{"formula": "bare monoclinic HfO2(001)", "case": "N atom (bonded to 2 C and Hf, and to Hf of the surface; N-C 1.47 Å, N-Hf 2.29 Å, N-surface Hf 2.22 Å) of intact adsorbed HfCp(NMe2)3, coverage 0.95 per nm²", "xc": "r2SCAN ΔSCF on r2SCAN+rVV10 geometries", "remark": "its lab check passed, but had no case like this; the surface is metastable, as it has a lower form; partly dissociated, with a bond stretched by over 18%; a bond of the surface opens", "N 1s binding energy (referenced to the vacuum level of the adsorbate-free surface, calibrated to one measured line) [eV]": 403.20}
{"formula": "H at an interstitial site in a-SnO2", "case": "mean over samples", "xc": "DD-PBE0 + transition-state theory with r2SCAN prefactors", "remark": "a learned potential made the glass; the activation energy is too high, to judge by measurements on In-Ga-Zn oxides", "log₁₀ D_q (cm² s⁻¹), q = +1, at 100 °C": -18.7, "log₁₀ D_q (cm² s⁻¹), q = +1, at 200 °C": -15.1, "log₁₀ D_q (cm² s⁻¹), q = +1, at 300 °C": -12.7, "log₁₀ D_q (cm² s⁻¹), q = +1, at 400 °C": -11.1}
{"formula": "WOCl4(ads) → WOCl3(ads) + Cl(ads) on Si-terminated tetragonal WSi2(112), CH3-precovered at 4.8 nm⁻²", "case": "1.24 nm² cell", "xc": "rev-vdW-DF2", "remark": "this method missed its lab check on clean surfaces' barriers; the surface itself rearranges; the layer rearranges into a higher form than its reference, and a lower one may exist; DFT didn't follow the whole path", "TS energy vs. gas-phase reactant [eV]": 0.75}
{"formula": "beta-trisilicon tetranitride", "case": "antisite silicon on the nitrogen sublattice adjacent to an interstitial hydrogen atom (Si_N–H_i), on the N site with 3 Si neighbours at a mean 1.74 Å, net spin 1 μB at charge -1 and 0 μB at charge -2, in a metastable form at charge -1", "xc": "r2SCAN", "remark": "one charge is never the lowest (negative U); the pair isn't bound at some charges; such energies were too low in their lab check", "vertical emission energy for radiative capture of an electron by the defect in charge state -1 [eV]": 0.79, "vertical photoionization energy for electron emission from charge state -2 [eV]": 3.20, "classical (Franck-Condon) emission energy for radiative hole capture at charge -2 [eV]": 1.79, "vertical hole photoionization energy of the defect in charge state -1 [eV]": 4.19}
{"formula": "MgO", "sg": "Fm-3m", "case": "interstitial O, net spin 1 μB at charge +1 and 0 μB at charge 0", "xc": "r2SCAN", "ΔQ (+1/0) [amu^½ Å]": 1.11, "maximum atomic displacement between charge states +1 and 0 [angstrom]": 0.11}
{"formula": "near-interfacial O_i defect in an a-Al2O3/a-SiO2 stack", "case": "0.1 Å into the amorphous SiO2 from interface 2, bonded to 1 Al + 1 O at charge +1, bonded to 3 Al at charge -2", "xc": "HSE06", "remark": "one site in one model", "net magnetic moment (spin only) in charge state -1 [μB]": 1, "nearest-neighbor distance of the O atom, to Al, charge state -1 [angstrom]": 1.758, "IAO-based partial atomic charge on O at total charge -1 [e]": -0.92, "highest Hirshfeld atomic spin density, on O, q = -1 [μB]": 0.51}
{"formula": "surface reaction CH3CH(CH3)NCHCHNC(CH3)CH3_ads → CH3CH(CH3)NCHCNC(CH3)CH3_ads + H_ads on single-crystal Ni(111)", "xc": "harmonic transition-state theory on RPBE//rev-vdW-DF2", "200 °C forward rate constant, log10(k/s⁻¹)": 10.0, "300 °C forward rate constant, log10(k/s⁻¹)": 10.6, "400 °C forward rate constant, log10(k/s⁻¹)": 11.0, "log10 of the reverse rate coefficient in s⁻¹ per surface site at 300 °C, for unit coverages of the reacting species": 7.6}
{"formula": "HfO2 in the orthorhombic Pbcn structure with 6.25% In on the cation sublattice and 1.56% charge-compensating vacancies on the O sublattice", "case": "clamped to the polar phase's (001) plane at -2% biaxial strain, in its own lowest orientation, one quasi-random Hf30In2O63 cell", "xc": "r2SCAN+rVV10", "remark": "not checked against measurements", "energy above the polar Pca2_1 film [meV per formula unit]": 42.4}